DFT results

Zn2OS (space group I-42d), (110) surface, 3.5 Å film
functional: hybrid DFT (HSE06)
calculated band gap: 4.01 eV
experiment: ZnO0.5S0.5 (alloy): band gap = 2.6 eV (film)

C$_9$Mg$_2$Nb$_{16}$ (space group #12), small pair separation
functional: r²SCAN+rVV10
remark: doubtful
pair interaction energy (negative = attractive): -0.460 eV